the reaction SiH3SiH2SiH2* → SiH3SiH2* + SiH2* on Si-terminated Mo5Si3(110) was studied in r2SCAN+rVV10//rev-vdW-DF2 (remark: the same calculation in rev-vdW-DF2 missed its lab check; a bond is so stretched that an adsorbate may be little more than its pieces), where its activation barrier from the adsorbed reactant equals 0.50 eV.
Within r2SCAN+rVV10, the band of the bend of NH bonded to three Al (the 3rd highest in wavenumber of 3 such; 2 modes per cell) at the reacting site after the step N-H* + HfCl4 → N-HfCl3* + HCl on AlN(10-10), with one NH2 on each top Al and one H on each top N (0.9 nm² cell) (remark: noisy force constants; the product may have lower forms) is found to have a harmonic wavenumber (intensity-weighted mean) of 931 cm-1 and a harmonic wavenumber with D in place of H of 739 cm-1.
Within DFT-HSE06, oxygen incorporated on the fluorine sublattice in sellaite (MgF2) (remark: the carriers may be the host's own; a charge may not be stable; not checked against measurements) is found to have a highest stable charge of 1 e.
Within HSE06 on r2SCAN geometries, an O atom (bonded to 2 Ga and 1 Zn; 3.81 Å from the defect) at interstitial H (charge -1; as a hydroxyl; nearest metals Ga at 2.4 Å, Ga at 2.6 Å, Zn at 2.9 Å, In at 2.9 Å and Zn at 3.0 Å) in InGaZnO4 with an amorphous structure (remark: such values missed their lab check; a learned potential made the glass; it may ionize in a larger cell; metals trap two of the electrons, and in HSE06 such forms are almost never as stable as charge +1; includes a lasting rearrangement of the glass) is found to have a quadrupole coupling C_Q of ¹⁷O of 4.00 MHz.
Within RPBE, an ordered alloy with C on 1 of 32 Si sites in Si (Fd-3m, No. 227) (neutral Si31C supercell, space group I-43m, uniaxial tension along [111], all other stress components relaxed) is found to have a true tensile stress (at 11.2% tensile strain) of 15.9 GPa, a true tensile stress (at 11.9% tensile strain) of 16.4 GPa and a true tensile stress (at 12.2% tensile strain) of 16.4 GPa.
Within transition-state theory on r2SCAN+rVV10 (no better than guessing on published processes), the initial uptake of PH3 with no inhibitor on bare Si(100), with buckled dimers (p(2×2)) versus methylated amorphous SiO2 (a model of SiOCH), with 2.8 Si-CH3 and 1.4 OH per nm² (P_prec = 10 Pa) (remark: this method missed its lab check on sticking probabilities; first steps on ideal surfaces, not a film's selectivity; one patch of a glass that a learned potential made; the limits are for a further step that takes 1 s or no time; the slab may have a lower form; this approach missed its lab check on selectivity; uptake on bare Si may be too low) is found to have a lower limit of log10 of the uptake rate on bare Si over that on SiOCH (500 °C) of 18.4, a lower limit of log10 of the uptake rate on bare Si over that on SiOCH (600 °C) of 14.9, a upper limit of log10 of the uptake rate on bare Si over that on SiOCH (500 °C) of 20.1 and a upper limit of log10 of the uptake rate on bare Si over that on SiOCH (600 °C) of 18.1.
an isolated neutral N–Ca atom pair (lowest state found, E(AB) − E(A) − E(B)) was studied in scalar-relativistic ωB97M-V (remark: not checked against measurements), where its interaction energy (1.5 Å apart) equals 0.806 eV, its interaction energy (1.6 Å apart) equals -0.224 eV and its interaction energy (1.8 Å apart) equals -1.063 eV.
Within HSE06 ΔSCF on r2SCAN geometries, a copper–fluorine defect pair (Cu_Zn–F_O) in wurtzite ZnO (P6_3mc, No. 186) (charge 0, atom: O with 3 Zn at 1.93 to 1.94 Å and 1 Cu at 2.18 Å, 2.2 Å from the defect) (remark: such values missed their lab check) is found to have a core-level O 1s binding-energy shift (relative to the perfect crystal) of -0.70 eV.
Within DFT-r2SCAN, an interstitial O2 molecule in 5:1:6 amorphous In-Ga-Zn oxide (ratio In:Ga:Zn) (site bordering a void, geometry at charge 0: spin-triplet O2, both O atoms without metal bonds) (remark: a learned potential made the glass; not checked against measurements, and a related check on crystals missed; one site in one model; in a larger cell the conduction band may take its electrons) is found to have an effective correlation energy U of 0.80 eV.
The reaction Ru(tmm)(CO)3 → Ru(tmm)(CO)2* + CO* (Ru(tmm)(CO)3 = tricarbonyl(trimethylenemethane)ruthenium) at a full inhibitor layer of acetic acid (bound by AcOH → C2H3O2* + ½ H2; 7.6 per nm²), less one molecule per cell, on bare Ru(0001) (1.57 nm² cell, gas at 10 Pa) was studied in transition-state theory on rev-vdW-DF2//r2SCAN+rVV10 (remark: not checked against measurements; from a constrained structure, not a true saddle; the inhibitors move aside, over an unknown barrier; with estimated vibrations), where its log10 of the rate constant of the reaction from the adsorbed state in s⁻¹ (250 °C) equals -16.8.
the surface step CH2CHCH2* + O* → CH2CCH2* + OH* on the (321) face of molybdenum was studied in rev-vdW-DF2 (remark: this method missed its lab check), where its activation barrier from the separately adsorbed reactants equals 1.60 eV.
Within r2SCAN + T-matrix and Boltzmann transport, an interstitial boron atom in zinc-blende Ge0.5Si0.5 (ordered cell, defect charge +1, defect density 1e20 cm⁻³, scattering by free carriers not included) (remark: this method missed its lab check on dopants that give free carriers; the real, disordered material conducts heat much less well) is found to have a mean phonon-defect scattering rate (0.5 THz) of 0.0014 ns⁻¹, a mean phonon-defect scattering rate (1 THz) of 0.032 ns⁻¹, a mean phonon-defect scattering rate (1.5 THz) of 0.25 ns⁻¹, a mean phonon-defect scattering rate (2 THz) of 1.5 ns⁻¹, a mean phonon-defect scattering rate (3 THz) of 38 ns⁻¹ and a mean phonon-defect scattering rate (4 THz) of 87 ns⁻¹.
the aqueous cleavage of the Hf-N bond of Hf(NH2)3-NHHf(NH2)3 (a cluster model of a nitrogen-rich nitride of Hf) by H2O2 (keeping its O-O bond) (3 additional explicit waters, etchant concentration 1 mol L⁻¹, via initial coordination of the entering ligand to the metal, not the lowest route located) was studied in r2SCAN-D4/SMD//B3LYP-D4 (remark: this method missed its lab check; the metal has fewer neighbors than in many solids, so may react far more easily than its film; the metal may hold too few waters; ωB97M-V's barriers on metals are below measured ones; forms with a further bridge, which can be much lower, were left out), where its Gibbs energy barrier at 25 °C (largest rise from the reactants or any minimum reached first) equals 53.2 kJ/mol.
titanium-doped tetragonal-phase HfO2 (P42/nmc), doping level 6.25% of cation sites (epitaxially strained to the (111) plane of the polar phase at -3% biaxial strain, in its own lowest-energy orientation, single Hf30Ti2O64 SQS) was studied in r2SCAN+rVV10 (remark: the tetragonal cell is distorted, and is tetragonal only on average), where its mean Bader charge of Ti equals 2.34 e, its mean Bader charge of Hf equals 2.73 e and its mean Bader charge of O equals -1.35 e.
gaseous Te(vinyl)⁺ (triplet, cation of: vinyltellurium) was studied in B2GP-PLYP-D3(BJ)//ωB97X-D3(BJ) (remark: the singlet is spin-contaminated, so the true gap is probably about twice this), where its electronic energy of the singlet relative to the triplet equals 0.31 eV.
tetragonal (P42/nmc) HfO2 with Al on 6.25% of the cation sites and compensating vacancies on 1.56% of the O sites (clamped to the polar phase's (111) plane at -3% biaxial strain, in its own lowest orientation, one quasi-random Hf30Al2O63 cell) was studied in DFT (LDA) (remark: not checked against measurements; the tetragonal cell is distorted, and is tetragonal only on average), where its mean optical permittivity equals 4.95.